Computed values

According to DFT (PBEsol), a Co-for-Ni substitution (CoNi) in Cu3Ni [I4/mmm] (1 in every 8 substituted) has a density of states within about 0.4 eV of the Fermi level of 0.686 states/eV per atom, a spin polarisation near the Fermi level of -13.45 % and a largest spin moment on one atom of 1.348 μB.
At the HSE06 hybrid DFT level, Ga2Co (1 0 0) [I4/mmm] (5.9 Å thin film) shows a calculated band gap of 0.0 eV.
At the r²SCAN+rVV10 level, Cs2BrClF12 [R-3] (remark: doubtful: it includes the strain energy of another functional's geometry) shows a formation energy of -1.5 eV/atom.
At the PBEsol+SOC level, Ba2CoVO6 [Fm-3m] (remark: doubtful: the run may have ended in a false, metastable or unconverged electronic or spin state) shows a density of states within about 0.4 eV of the Fermi level of 0.455 states/eV per atom, a largest spin moment on one atom of 2.296 μB and a largest orbital moment on one atom, in size of 0.134 μB.
At the EAM (force field) level, CuNiCo2 [R3m] shows a lowest optical phonon at the zone centre (negative if imaginary) of 90.85 cm⁻¹.
At the WC level, Hg2U [P6/mmm] shows a density of states within about 0.2 eV of the Fermi level of 1.401 states/eV per atom, a mean Fermi velocity of 1.961 10⁵ m/s, a spin polarisation near the Fermi level of 63.03 % and a largest spin moment on one atom of 2.643 μB.
According to r2SCAN meta-GGA, InNa5O4 [Pmmn] has a lattice constant a of 7.364 Å, a lattice constant b of 7.573 Å and a lattice constant c of 5.453 Å.
According to r²SCAN+D3(BJ), a sheet of NbWS2Te2 [Cm] (2 layers) (remark: doubtful) has a work function of 5.1 eV.
According to HISS, Sn substituting for S in stannite Cu2ZnGeS4 [I-42m] (12.5% Sn) has a calculated widest gap near the Fermi level of 0.447 eV and a calculated gap between filled and empty levels of 0.447 eV. In experiments on undoped Cu2ZnGeS4 (stannite, I-42m), the band gap is 2.25 eV (300 K, direct).
According to r²SCAN+SOC, AlWGe [I4mm] has a calculated band gap of 0.0 eV.
At the PET-OMat-S+D3(BJ) (machine-learned potential) level, AlRbS2 [C2] shows a formation energy of -1.4 eV/atom.
According to PBEsol+SOC, tetragonal triuranium silicide (1 0 1) (9.7 Å thin film) has a work function of 3.7 eV.